Calculated properties

Calculations on TiRhCoSn (space group F-43m) with DFT (PBEsol) (remark: not the ground state) yield a calculated band gap of 0.00 eV. Calculations on AuPdCo2La4C2 (space group #139) with mBEEF yield a calculated band gap of 0.00 eV. With DFT (r2SCAN), we obtain for a silver dopant on a nickel site (AgNi) in NiIr2Zr (space group #123) (1 in every 8 substituted) a density of states within about 0.4 eV of the Fermi level of 0.747 states/eV per atom. With HISS, we obtain for the ZnTiZr4(010) surface (space group #65) (12.9 Å thick film) a work function of 3.69 eV. Calculations on Zr2SSe3 (space group #31) with rVV10 (remark: without LO-TO splitting) yield a highest zone-center phonon frequency of 294 cm-1. With DFT (r2SCAN), we obtain for Sc3Y2 (space group #139) (remark: doubtful: it includes the strain energy of another functional's geometry) a formation energy of 0.10 eV/atom. With HSEsol, we obtain for the (10-10) surface of GaAl2As3 (space group P63mc) (6.9 Å film) an ionization energy of 5.75 eV. Calculations on the PtSrGe(001) surface (space group #198) (9.9 Å thick film) with HISS yield a calculated band gap of 0.00 eV. With MACE-MPA-0+D3(BJ) (machine-learned potential), we obtain for a gallium dopant on an indium site (GaIn) (site 1 of 6) in In3P2Sb (space group #8) (1 in every 18 substituted) a substitution energy of -0.10 eV. With DFT (PBEsol), we obtain for La8AgSn2 (space group C2/m) a volume of 31.2 Å³/atom. With rev-vdW-DF2, we obtain for the Zn4MgS3Te2(11-20) surface (space group #160) (8.0 Å thick film) an ionization energy of 5.78 eV. With DFT (PBEsol), we obtain for Sn2AgAu3 (space group #63) (remark: without LO-TO splitting) a highest zone-center phonon frequency of 174 cm-1. Calculations on a neutral aluminum vacancy defect (VAl) (site 6 of 6) in Al6BP7 (space group #160) (56-atom host supercell) with DFT (r2SCAN) (remark: doubtful: the moment doesn't fit the electron count, so bands are partly filled on this k-mesh) yield a net spin moment of the cell of 1.212 μB and a largest spin moment on one atom of 0.190 μB. With PBEsol+DMFT, we obtain for Cr23C6-type Co23B6 a largest lasting moment of a d shell in the paramagnet of 1.170 μB and a largest instantaneous moment of a d shell of 1.757 μB. With DFT (PBEsol), we obtain for In4Ca2SrO9 (space group #155) a mean electron effective mass of 0.31 m_e. Calculations on Ag substituting for Ta (11-fold site) in Ta5Si3 (space group Fmmm) (1 in 20) with DFT (PBEsol) yield a density of states within about 0.4 eV of the Fermi level of 0.349 states/eV per atom.